DFT results

aqueous-phase scission of the silicon–oxygen bond in Si(OSiH3)F2-OSiH3 (a molecular model for SiO2) by H3PO4, associative pathway, 2 additional explicit waters, etchant concentration 1 mol/L by r2SCAN-D4/SMD//B3LYP-D4 (remark: this method missed its lab check; the change with temperature is unreliable) → per-bond log10 TST rate (rate in s⁻¹) for 1 M etchant at T = 80 °C 2.3, per-bond log10 TST rate (rate in s⁻¹) for 1 M etchant at T = 160 °C 2.5
silanol-terminated SiO2 (α-cristobalite, (101) face) with 4.9 single ≡Si–OH sites per nm², surface O atom (bonded to H and Si, and to Al of the adsorbate; 0.2 Å above the adsorbate-free surface's top heavy atom) beside intact adsorbed Al(tBu)3, adsorbed at a surface density of 0.61 × 10¹⁴ per cm² by HSE06 ΔSCF on r2SCAN+rVV10 geometries (remark: its lab check passed, but had no case like this) → BE(O 1s) relative to E_vac of the surface prior to adsorption (single-line experimental calibration) 539.25 eV, O 1s binding energy shift relative to the substrate peak 1.30 eV
elementary step SiH3N(CH3)2* → N(CH3)2* + SiH3* on CoSi(100) (Co/Si termination) precovered with 1.3 N,N'-diisopropylacetamidinate per nm², 1.56 nm² cell, iPr-amd: N,N'-diisopropylacetamidinate by harmonic transition-state theory on rev-vdW-DF2 (remark: this method missed its lab check on clean surfaces' barriers; the program warned about an electronic state; only an estimate, as no saddle converged; may be too fast, as any rise to the separated fragments isn't counted) → log10 γ (reaction probability per gas-phase collision with the surface, no blocking by the layer, 300 °C) -4.7
a-In–Ga–Zn–O with cation ratio In:Ga:Zn = 2:1:2, O atom (bonded to 2 In and 1 Ga; 3.50 Å from the defect) at an O vacancy (charge 0; the missing O was bonded to 1 In, 1 Ga and 1 Zn; nearest metals Ga at 1.6 Å, In at 1.6 Å, Zn at 2.0 Å, In at 3.3 Å and Zn at 3.4 Å) by HSE06 on r2SCAN geometries (remark: such values missed their lab check; a learned potential made the glass) → ¹⁷O quadrupolar coupling constant C_Q 4.81 MHz
I loss from SiF2I2* to give SiF2I* and I* on the Si-terminated (10-11) facet of hexagonal-phase MoSi2 by harmonic transition-state theory on r2SCAN+rVV10//rev-vdW-DF2 (remark: the same calculation in rev-vdW-DF2 missed its lab check on barriers; the surface itself rearranges) → log10 of the reverse rate constant in s⁻¹ at 300 °C, per site at unit coverages -4.9
hydroxylated HfO2(-111) of the monoclinic phase, with 2.3 terminal and 2.3 bridging OH groups per nm², reaction O-H* + O-SiCl3* → (O)2SiCl2* + HCl (later ligand exchange; following O-H* + SiCl4 → O-SiCl3* + HCl; the grafted Si is bonded to two O of the surface), periodic cell with a 1.31 nm² cross section by rev-vdW-DF2//r2SCAN+rVV10 (remark: not checked against measurements) → reaction energy to the separated products, at the best site found 0.63 eV
2H-MoS2 in P63/mmc, Cl on S's site, net spin 0 μB at charge +1 and 1 μB at charge 0 by DD-r2SCAN → charge-state transition level (+/0) referenced to the VBM 0.83 eV, charge-state transition level (+/0) under the CBM 0.53 eV
a-InZnO (In:Zn = 1:2), In atom (bonded to 5 O; 3.35 Å from the defect) at an O vacancy holding one H (charge -1; as H on metal; the missing O was bonded to 5 Zn; nearest metals Zn at 1.8 Å, Zn at 1.9 Å, Zn at 2.1 Å, Zn at 2.2 Å and Zn at 2.3 Å) by LAK on r2SCAN geometries (remark: such values missed their lab check, which had only other elements; a learned potential made the glass; it may ionize in a larger cell; metals trap two of the electrons, and in HSE06 such forms are almost never as stable as charge +1) → ¹¹⁵In nuclear quadrupole coupling constant (C_Q) -158 MHz
Cu2Al3 in P-3m1, free-standing 1 nm thick (0001) film, 10 atomic layers, both faces Al-terminated and cut 0.95 Å above the next Cu layer, 300 K, current along [11-20] by PBEsol on rescaled r2SCAN geometries (remark: not checked against measurements) → Sharvin conductance per unit width with EF shifted by -0.2 eV 8.99 G₀/nm, Sharvin conductance per unit width with EF shifted by -0.1 eV 9.40 G₀/nm, Sharvin conductance per unit width with EF shifted by +0.1 eV 9.58 G₀/nm, Sharvin conductance per unit width with EF shifted by +0.2 eV 8.38 G₀/nm
rutile germanium oxide in P42/mnm, interstitial zinc (Zn_i) diffusion, path: the lowest for long-range travel along one line, charge +2 by PBEsol (remark: not checked against measurements) → lowest principal value of the elastic dipole difference, saddle point minus orientation-averaged ground state (positive = expansive) 0.1 eV, middle principal value of the elastic dipole difference between the transition state and the orientational average of the ground state, positive for expansion 0.1 eV, ΔP_max, largest principal elastic dipole of the transition state after subtracting the orientation-averaged ground-state dipole (positive for dilatation of the crystal) 0.8 eV
amorphous Ta3N5, reaction Ta-N + HCl → Ta-Cl + H-N of one molecule with one Ta-N bond, at one 2.04 Å bond picked as typical, with the attacked Ta bonded to 5 N, and the leaving N to 4 Ta at angles of 97°, 98° and 140° to the bond, before the molecule comes by r2SCAN+rVV10 (remark: a learned potential made the glass) → net Bader charge of the tantalum atom under attack 2.53 e, Bader charge on the leaving N atom -1.60 e
an N vacancy near the interface of Al2O3 on Al0.25Ga0.75N(0001), 4.0 Å into the Al0.25Ga0.75N from interface 1, the Ga face, (0001), of Al0.25Ga0.75N against Al2O3, total charge +1, reaction: the N vacancy + H2 → 2 H on its cations by HSE06 (remark: one path at one site in one model; the H2 is bound to the site; not checked against measurements) → reverse barrier 1.82 eV
the reaction Ru(MeCp)2* → Ru(cyclo[C(CH2)CHCHCHCH])(MeCp)* + H* on Ru(0001) precovered with 7.5 CO per nm², 1.59 nm² cell by RPBE//rev-vdW-DF2 (remark: the reactant is unbound in this method, so this means little) → activation barrier relative to the adsorbed reactant 0.47 eV
the second transition state in the aqueous cleavage of the Zr-N bond of ZrF3-NH2 (a cluster model of the oxidised surface of a nitride of Zr) by HF with H3O⁺, 3 further explicit waters, etchant at 1 mol/L, its parts already together, a path on which the metal first binds the new group; at this point: Zr-N breaks and H transfer by B3LYP-D4/C-PCM → d(Zr–N) for the bond to the leaving group 3.031 Å, imaginary frequency (absolute value) 166 cm^-1
a-GaZnO (Ga:Zn = 2:1), O atom (bonded to 2 Ga and 1 Zn at 1.84 to 2.05 Å), pristine, quenched model 5 by LAK on r2SCAN geometries (remark: such values missed their lab check; a learned potential made the glass) → ¹⁷O quadrupolar coupling constant C_Q -4.93 MHz
copper in Fm-3m, Ni_Cu + C_i defect complex, 108-site cell, d_pair = 4.03 Å, 1 host neighbor in common, CN(C–Cu) = 6 by r2SCAN → μ(Ni) 0.00 μ_B, μ(C) 0.00 μ_B
scandium diffusion along the Σ11 (113)[1-10] symmetric tilt grain boundary in face-centered cubic rhodium by RPBE (remark: the same calculation in r2SCAN missed its lab check) → ΔE for moving the solute from its most stable bulk Rh site to the segregation site (negative = downhill) -0.24 eV
tetragonal strontium titanium oxide, Ni_Ti center, charge -2, spin 1, about C4h symmetry by DD-PBE0 on HSE06 geometries (remark: some of the distortion may be the host's own) → net spin magnetization summed over all Ni sites 1.70 electrons, net spin magnetization summed over all O sites 0.24 electrons, net spin magnetization summed over all Sr sites -0.01 electrons, net spin magnetization summed over all Ti sites 0.07 electrons
monoclinic (P21/c) HfO2 with La on 6.25% of the cation sites and compensating vacancies on 1.56% of the O sites, with the dopants filling adjacent cation planes in turn, normal to the polar phase's c axis, stress-free, Hf30La2O63 cell by LDA (remark: not checked against measurements) → mean electronic dielectric constant 4.98
B4 Al0.67Sc0.33N with 4.17% As occupancy of the anion site, unstressed, disorder represented by a single Al32Sc16N46As2 quasirandom cell by HSE06 on r2SCAN+rVV10 geometries (remark: this method missed its lab check) → calculated electronic band gap (counting any defect levels) 3.18 eV
diffusion of the interstitial H along the Σ5 (210)[001] symmetric tilt grain boundary in rock-salt TiN by r2SCAN (remark: not checked against measurements) → migration barrier along [001] 0.72 eV, migration barrier along [1-20] 2.92 eV, lowest-direction migration energy relative to bulk 0.28 eV, migration barrier in the easiest direction minus the bulk's, plus the segregation energy -2.51 eV
wurtzite ZnO in P63mc, Na on Zn's site next to a vacancy of O, net spin 1 μB at charge 0 and 0 μB at charge -1 by HSE06 (remark: one charge is never the lowest (negative U); such barriers missed their lab check, and real ones can be far lower) → electron capture barrier Eb (classical, CCD, initial charge state q = 0) 0.07 eV, Marcus electron-capture barrier, q = 0 0.06 eV, classical hole capture barrier at charge -1 from the configuration coordinate diagram 0.29 eV, Marcus-theory energy barrier to hole capture, initial charge -1 0.20 eV
SiHI2 on silicon-terminated tetragonal WSi2(112) with a pre-existing N(CH3)2 coverage of 4.0 per nm², simulation cell of 1.24 nm² in the surface plane by optB88-vdW//rev-vdW-DF2 (remark: the same calculation in rev-vdW-DF2 missed its lab check on clean surfaces; an adsorbed state may be short-lived) → coverage-induced change in adsorption energy from the clean surface (positive if weaker) 1.01 eV
Si(OEt)4 adsorbed on bare hexagonal La2O3(0001), 0.83 intact molecules per nm² by r2SCAN+rVV10 → shortest bond length between an O atom of the adsorbate and an La atom of the surface 2.54 Å, shortest bond length between an Si atom of the adsorbate and an O atom of the surface 1.74 Å, maximum change in Si–O bond length upon adsorption 0.109 Å, maximum change in C–O bond length upon adsorption -0.017 Å